1. clean Si(100)-p(2×2) with buckled dimers, N atom (in C2H6N; bonded to 2 C, and to Si of the surface) of reacted SiH3(NMe2) (split into SiH3 (on Si) and C2H6N (on Si)), adsorption density 0.85 nm⁻²: r2SCAN+rVV10 (remark: other products may be lower) nitrogen–carbon bond length 1.45 Å, N–Si bond length to the surface 1.73 Å, height h above the top non-H atom of the adsorbate-free slab 1.4 Å
2. Ru(CO)2(ads) on Ru(0001): rev-vdW-DF2 shortest bond from adsorbate Ru to surface Ru 2.49 Å, d_min(C–Ru), adsorbate C to surface Ru 2.01 Å, d_min(O–Ru), adsorbate O to surface Ru 2.26 Å, r(Ru–C) within the adsorbate 1.91 Å, length of the longest C-O bond within the adsorbed species 1.27 Å, r(Ru–O) within the adsorbate 2.13 Å
3. α-cristobalite SiO2(101) with 4.9 Si-CH3 per nm², Al atom (bonded to 3 Cl, and to O of the surface) of intact adsorbed AlCl3, coverage 0.61 per nm²: r2SCAN+rVV10 shortest Al–Cl bond length 2.10 Å, largest bonded Al–Cl distance 2.12 Å, Al–O bond length to the surface 1.93 Å, height h above the top non-H atom of the adsorbate-free slab 0.4 Å
4. nickel–strontium neutral-atom pair in isolation, lowest state found, E(AB) − E(A) − E(B): scalar-relativistic Hartree-Fock (remark: not checked against measurements) pair interaction energy at an interatomic distance of 0.25 Å 10808.1 eV, pair interaction energy at an interatomic distance of 0.3 Å 7072.5 eV, pair interaction energy at an interatomic distance of 0.35 Å 4691.0 eV, pair interaction energy at an interatomic distance of 0.4 Å 3262.1 eV, pair interaction energy at an interatomic distance of 0.45 Å 2347.0 eV, pair interaction energy at an interatomic distance of 0.5 Å 1709.4 eV
5. Al(CH3)3* dissociation to Al(CH3)2* and CH3* on the Al-terminated θ-CuAl2(001) surface at a precoverage of 6.8 CH3 nm⁻², A = 1.46 nm²: optB88-vdW//rev-vdW-DF2 (remark: the same calculation in rev-vdW-DF2 missed its lab check on clean surfaces' barriers; the surface itself rearranges; the layer rearranges into a higher form than its reference, and a lower one may exist; it binds differently on the clean surface) E_TS(covered) − E_TS(clean), both relative to the gas phase 1.34 eV
6. gas-phase dissociative ionization e⁻ + MnCp(OH) → Mn(OH) + Cp⁺ + 2 e⁻: ωB97M-V//ωB97X-D3(BJ) (remark: not checked against measurements) thermodynamic energy threshold E_thr at 0 K 11.66 eV
7. the aqueous oxidation of the Ge-Ge bond of GeH2(OH)-GeH3 (a cluster model of germanium) by HO2⁻, 3 further explicit waters, etchant at 1 mol/L, one-step oxidation: ωB97M-V/C-PCM//B3LYP-D4 (remark: this method missed its lab check; the change with temperature is unreliable; ωB97M-V's barriers for Ge and SiGe are far above those from measured etch rates) decadic logarithm of the Eyring–Polanyi rate per bond in s⁻¹ at 80 °C with etchant at 1 mol dm⁻³ 1.3
8. OH-terminated amorphous HfO2 (6.7 OH nm⁻²), reaction [C2H5S]* + HfCp(NMe2)3 → NMe2* + [C2H5S]Hf(C5H5)(NMe2)2 (HfCp(NMe2)3 = (cyclopentadienyl)tris(dimethylamido)hafnium) at a full inhibitor layer of ethanethiol (bound by EtSH + OH* → C2H5S* + H2O; 3.3 per nm²), less one molecule per cell,, supercell area of 1.19 nm²: rev-vdW-DF2//r2SCAN+rVV10 (remark: not checked against measurements; one patch of a glass that a learned potential made; the separated products may be too high) ΔE_rxn (separated reactants → separated products) 0.24 eV